Computed values

Formula, Symmetry, Case, Functional, WF [eV]
TaNb11, Immm, "(001) surface, 14.8 Å film", vdW-DF2, 4.01